Within r2SCAN, the argon interstitial (Ar_i) in cubic TiN (Fm-3m) (most stable site, Ar takes a site of N and pushes that atom out, Ar next to 6 N and 6 Ti, host N displaced off the lattice sites, Ar taken from Ar gas) (remark: not checked against measurements; the small cell strains the interstitial, raising its energy) is found to have a solution energy (without zero-point energy) of 14.78 eV and a solution energy (with zero-point energy) of 14.84 eV.
Within PBE0-D3(BJ)//ωB97X-D3(BJ), the gas-phase dissociative electron attachment e⁻ + SbOCl → SbCl⁻ + O (remark: not checked against measurements) is found to have a thermochemical threshold energy at 0 K of 2.78 eV.
Within r2SCAN, Ag migration by the vacancy mechanism in Al3Sc (Pm-3m) (on Al's site, paired with a vacancy of Al) is found to have a Bader charge of Ag (at the transition state) of -1.27 e, a magnetic moment of Ag (at the transition state) of 0.0 μB, a relaxation volume (at the transition state) of 4.9 Å³, a shortest Ag-Al distance (at the transition state) of 2.82 Å and a shortest Ag-Sc distance (at the transition state) of 2.93 Å.
Within RPBE, Ag-doped Ir(111) with 0.25 ML Ag substituted in the surface layer (remark: the added element's arrangement is assumed) is found to have a work function of 5.09 eV.
Within LAK on r2SCAN geometries, an O atom (bonded to 3 Ga; 3.74 Å from the defect) at interstitial H (charge +1; as a hydroxyl; nearest metals Ga at 2.3 Å, Zn at 2.5 Å, Ga at 2.5 Å, Ga at 2.5 Å and Zn at 2.8 Å) in amorphous In-Ga-Zn oxide (In:Ga:Zn = 1:4:1) (remark: such values missed their lab check; a learned potential made the glass) is found to have a quadrupole coupling C_Q of ¹⁷O of 3.74 MHz.
the reaction cyclo[CH2CH2CH2CH2CH2CH]* → cyclo[CH2CH2CH2CH2CHCH]* + H* on Mo/N-terminated β-Mo2N(001) was studied in RPBE//rev-vdW-DF2, where its activation barrier from the adsorbed reactant equals 0.53 eV.
A substitutional antimony impurity at the aluminum site (SbAl) in corundum (Al2O3) (charge +1, spin 1/2, about C3 symmetry, nucleus: Al with 6 O at 1.81 to 1.98 Å, 2.93 Å from the atom with the most spin, mean of 3 alike) was studied in r2SCAN on HSE06 geometries (remark: this charge is never the stable one; the isotropic part lacks core polarization), where its isotropic ²⁷Al hyperfine coupling a equals -3.73 MHz and its axial ²⁷Al hyperfine coupling b (A∥ = a + 2b) equals 0.36 MHz.
the gas-phase reaction MoCpMe(CO)3 + H2 → MoHMe(CO)3 + CpH was studied in CCSD(T)//PBE0-D3(BJ) (remark: not checked against measurements), where its reaction enthalpy at 298 K equals 265.5 kJ/mol.
Within B3LYP-D4/C-PCM, the first transition state in the aqueous oxidation of the Si-H bond of Si(OSiH3)3-H (a cluster model of silicon's native oxide) by H2O2 (3 further explicit waters, etchant at 1 mol/L, multistep oxidation; at this point: Si-O forms and 2 H transfers) is found to have a Si-H distance (bond to the leaving group) of 1.485 Å, a magnitude of the imaginary frequency of 457 cm-1, a Si-O distance (forming bond) of 1.848 Å and an angle between the forming bond and the bond to the leaving group of 80 degrees.
the aqueous conversion of [In(C3H4N2)(H2O)5]³⁺ (octahedral, singlet, ligand bound by 1 ring N, protonated at ring N) to [In(C3H4N2)(H2O)6]³⁺ (pentagonal bipyramidal, singlet, ligand bound by 1 ring N, protonated at ring N) (balanced by liquid water; ligand, in any protonation state: pyrazole) was studied in LC-ωPBE-D3(BJ)/SMD//B3LYP-D4 with no outer waters (remark: not checked against measurements; a structure keeps a stray imaginary mode), where its standard Gibbs energy change at 25 °C equals 25.4 kJ/mol.
Within ωB97M-V/SMD//B3LYP-D4 with 12 explicit outer waters, the aqueous equilibrium [TaO(OH)3(H2O)2] + C5H8O2 ⇌ [Ta(C5H7O2)(OH)4] + 2 H2O (ligand, in any protonation state: acetylacetonate) (remark: not checked against measurements, and ωB97M-V/SMD's mean absolute error on binding constants is 1.8 log units) is found to have a log10 of the equilibrium constant at 25 °C of 4.2 and a standard Gibbs energy of reaction at 25 °C of -23.9 kJ/mol.
Within ωB97M-V//ωB97X-D3(BJ), the gas-phase ligand exchange Rh(Me-amd)(CO)2 + BH3 → RhH(CO)2 + BH2N(C(CH3)(NCH3))(CH3) (Me-amd: N,N'-dimethylacetamidinate) (remark: not checked against measurements) is found to have a transition-state enthalpy at 298 K (relative to the separated reactants, singlet path, step 2 of 2) of -122.2 kJ/mol.
Within BEEF-vdW on rescaled rev-vdW-DF2 geometries, O in place of one Ta atom 1.2 Å below the Si-terminated TaSi2(10-12) surface (O relaxes off the site) (remark: the same calculation in rev-vdW-DF2 missed its lab check on pure metals; metastable, as the impurity lies lower away from the site) is found to have a substitution energy (O taken from gaseous H2O minus H2, Ta returned to solid Ta) of 1.61 eV and a segregation energy (from the like site 4.2 Å deep, negative if this site is favored) of -2.62 eV.
The etch step CH3F(g) → CH3 (on 3 Ti) + F (on 3 Ti) (CH3F breaking its C-F bond) on bare Ti(0001) surface (A = 1.19 nm² per surface cell) was studied in RPBE//r2SCAN+rVV10 (remark: not checked against measurements; its electronic state is in doubt; r2SCAN+rVV10's magnetism here may be an artefact), where its adsorption energy before reaction (negative if bound) equals 0.00 eV and its reaction energy (from the separated reactants to the product) equals -3.41 eV.
The reaction SiH2Cl2(g) → SiH2Cl* + Cl* (dissociative adsorption; SiH2Cl goes to the Sn atom and Cl to the Si atom) at the two atoms of one dimer (bare Si and bare Sn) on H-terminated Si(001)-(2×1) except at the reaction site (lateral cell area of 2.36 nm²) was studied in HSE06-D3(BJ)//r2SCAN+rVV10 (remark: r2SCAN+rVV10 missed its lab check on barriers; a barrierless path may exist), where its activation barrier (from the adsorbed state) equals 0.40 eV, its transition-state energy (relative to the separated reactants) equals -0.14 eV, its reverse barrier equals 1.84 eV and its overall barrier (largest rise from any state to a later one) equals 0.40 eV.
Within harmonic transition-state theory on optB88-vdW//rev-vdW-DF2, the elementary step SiH4(ads) + F(ads) → SiH3(ads) + HF(ads) on the Si-terminated (10-12) surface of NbSi2 (remark: the same calculation in rev-vdW-DF2 missed its lab check on barriers) is found to have a log10 of the forward rate constant in s⁻¹ (200 °C, per site at unit coverages) of -3.2, a log10 of the forward rate constant in s⁻¹ (300 °C, per site at unit coverages) of -0.3, a log10 of the forward rate constant in s⁻¹ (400 °C, per site at unit coverages) of 1.8 and a log10 of the backward rate constant in s⁻¹ (300 °C, per site at unit coverages) of 6.5.
Within r2SCAN on r2SCAN+rVV10 geometries, a C atom (in C16H41HfN4; bonded to 3 H and C; C-C 1.53 Å; one of 7 alike) of reacted Hf(NEt2)4 (turned into C16H41HfN4 (with H from the slab, on O)) on amorphous SiO2 with 4.1 OH per nm² (coverage 0.34 per nm²) (remark: one small patch, and a learned potential made the glass; the surface is metastable, as it has a lower form; other products may be lower) is found to have a Bader charge of C (ground state) of 0.09 e, a Bader charge of C (with the core hole, counting its charge) of -1.08 e, an adsorbate's gain of Bader electrons with the core hole (which overstates the charge transfer) of 0.03 and a range of the initial-state C 1s shifts over the like atoms (highest less lowest) of 0.78 eV.
Within PBEsol, non-polar orthorhombic (Pbcn) HfO2 with Bi on 12.5% of the cation sites and compensating vacancies on 3.12% of the O sites (stress-free, one quasi-random Hf28Bi4O62 cell) (remark: not checked against measurements) is found to have an energy relative to the polar Pca21 phase of 34.8 meV per formula unit.
Within r2SCAN ΔSCF, an In atom (with a share of the trapped electrons; neighbours O at 2.16, 2.19, 2.19, 2.25 and 2.55 Å; nearest metal Zn at 2.63 Å; 2.0 Å from the defect) at an O vacancy (charge 0; the missing O was bonded to 1 In, 1 Ga and 2 Zn; nearest metals Zn at 1.8 Å, Ga at 1.9 Å, In at 2.0 Å, Zn at 2.5 Å and Zn at 3.7 Å) in a-InGaZnO4 model prepared by cooling at 270 K/ps (remark: not checked against measurements; a learned potential made the glass) is found to have a core-level In 3d binding-energy shift (relative to its element's mean in the defect-free film) of -0.31 eV.
Within r2SCAN with HSE06 band edges, a substitutional tantalum impurity at the lanthanum site (TaLa) in hexagonal La2O3 (remark: a further charge may be stable) is found to have a highest stable charge of 2 e and a lowest stable charge of -4 e.
An N atom (in N2, which has no bond to the surface; bonded to N; accepting an H bond from O; one of 2 alike) of reacted N2O (split into N2 (with no bond to the surface) and OH (with H from the slab, on Si)) on Si-face 4H-SiC(0001) with 1 ML of H in on-top sites (θ = 1.02 nm⁻²) was studied in r2SCAN ΔSCF on r2SCAN+rVV10 geometries (remark: not checked against measurements; other products may be lower), where its initial-state part of the N 1s shift (relative to N bonded to N in gaseous N2O) equals 0.86 eV.
Within r2SCAN with a full core hole, an O atom (neighbours Ga at 1.81 Å (which has 4 O), Ga at 1.89 Å (5 O), In at 2.16 Å (6 O)) in amorphous In-Ga oxide (In:Ga = 1:1) (defect-free, quenched sample 3, 1 eV broadening, energy scale calibrated to ZnO's measured peak) (remark: such values missed their lab check; a learned potential made the glass) is found to have an onset of the O K-edge absorption (where the cross-section reaches 0.25 Mb) of 532.61 eV, a centroid of the O K-edge absorption (over 528 to 548 eV) of 538.68 eV, a peak energy of the O K-edge absorption (1st of 2 peaks) of 535.7 eV and a peak energy of the O K-edge absorption (2nd of 2 peaks) of 539.4 eV.
Within scalar-relativistic r2SCAN, an isolated pair of neutral In and Lu atoms (lowest electronic state found, relative to the separate atoms) (remark: not checked against measurements) is found to have an interaction energy (1.5 Å apart) of 33.18 eV, an interaction energy (1.6 Å apart) of 22.47 eV, an interaction energy (1.8 Å apart) of 10.26 eV, an interaction energy (2 Å apart) of 4.167 eV, an interaction energy (2.2 Å apart) of 1.016 eV and an interaction energy (2.4 Å apart) of -0.592 eV.
Within HSE06 on r2SCAN geometries, a Ga atom (neighbours O at 1.85, 1.86, 1.99, 2.02 and 2.05 Å; nearest metal Ga at 2.72 Å; 2.43 Å from the defect) at an O vacancy (charge +1; the missing O was bonded to 2 Ga and 1 Zn; nearest metals Ga at 1.9 Å, Zn at 2.3 Å, Ga at 2.4 Å, Ga at 2.9 Å and Ga at 3.3 Å) in amorphous Ga-Zn oxide (Ga:Zn = 2:1) (remark: a learned potential made the glass; this form is never the stable one in HSE06) is found to have a net s spin on the atom (in its PAW sphere) of 0.002 electrons, a net p spin on the atom (in its PAW sphere) of 0.003 electrons and a net d spin on the atom (in its PAW sphere) of 0.002 electrons.